First-principles data

crystal	space group	case	functional	calculated energy band gap [eV]	experimental value
TaNi₂Cu	I4/mmm	on the lattice of HfNi2Cu	LAK	0.00	-
SrMgO2	P4/nmm	-	DD-PBE0	6.01	-
ZrGe₂C₃	Imm2	-	EV93	1.10	-
Sc₂In₂AlN₅	R3̄m	at 3 GPa	HSE06	2.58	-
FeNi₂HgN	P4/mmm	on the lattice of FeNi2ZnN	LDA (VWN)	0.00	-
Zn₃Se₂Te	C222	-	HSE06	2.09	-
Ti₆AgSn₂	P6̄2m	-	HSEsol	0.00	-
VGa	Cmcm	-0.75% biaxial strain in the (001) plane	PBEsol	0.00	unstrained VGa (phase not stated): band gap 0 eV (a metal, no gap)